Simulation summary

Formula & System & Functional & Remark & Thermochemical threshold energy at 0 K [eV] \\
\hline
dissociative electron ionisation of an isolated GeH(OH)3 molecule into GeH(OH)2⁺, neutral OH and 2 outgoing electrons & - & ωB97M-V//ωB97X-D3(BJ) & not checked against measurements & 11.90 \\
gas-phase dissociative electron attachment e⁻ + ZrF(NMe2) → ZrF⁻ + NMe2 & - & ωB97M-V//ωB97X-D3(BJ) & not checked against measurements; a ground state's spin is unsure & 2.88 \\
gas-phase ion-pair formation e⁻ + Cu(acac)(PF3) → Cu(acac)⁺ + PF3⁻ + e⁻ & acac: acetylacetonato & ωB97M-V//ωB97X-D3(BJ) & not checked against measurements; the double hybrid and the other functionals disagree & 9.42 \\
the gas-phase ion-pair formation e⁻ + NbS2 → NbS⁺ + S⁻ + e⁻ & - & r2SCAN-D4//ωB97X-D3(BJ) & not checked against measurements & 10.51 \\
the gas-phase dissociative electron attachment e⁻ + SnF3 → SnF2⁻ + F & - & B2GP-PLYP-D3(BJ)//ωB97X-D3(BJ) & not checked against measurements & 1.43 \\
dissociative electron ionisation of an isolated CH3CHF2 molecule into CHF2⁺, neutral CH3 and 2 outgoing electrons & parent molecule: 1,1-difluoroethane & CCSD(T)//ωB97X-D3(BJ) & - & 12.78 \\
gas-phase dissociative electron attachment e⁻ + Mo(NtBu)Br → MoBr⁻ + NtBu & - & PBE0-D3(BJ)//ωB97X-D3(BJ) & not checked against measurements & 3.17 \\
gas-phase ion-pair formation e⁻ + Mo(NtBu)2Me2 → Mo(NtBu)2Me⁺ + CH3⁻ + e⁻ & - & ωB97M-V//ωB97X-D3(BJ) & not checked against measurements & 9.46 \\
the gas-phase ion-pair formation e⁻ + C2F3I → C2F3⁺ + I⁻ + e⁻ & parent molecule: trifluoroiodoethylene & CCSD(T)//ωB97X-D3(BJ) & not checked against measurements; a ground state's spin is unsure & 10.03 \\
gas-phase dissociative ionization e⁻ + MoMe(CO)3 → Mo(CO)3⁺ + CH3 + 2 e⁻ & - & B2GP-PLYP-D3(BJ)//ωB97X-D3(BJ) & not checked against measurements & 9.78 \\
gas-phase ion-pair formation e⁻ + InMe2(OSiH3) → InMe2⁺ + SiH3O⁻ + e⁻ & - & B2GP-PLYP-D3(BJ)//ωB97X-D3(BJ) & not checked against measurements & 6.95 \\
dissociative attachment of a free electron to InCl2(NSi2H6) (gas phase, products InCl(NSi2H6)⁻ and Cl) & - & CCSD(T)//ωB97X-D3(BJ) & not checked against measurements & 0.49 \\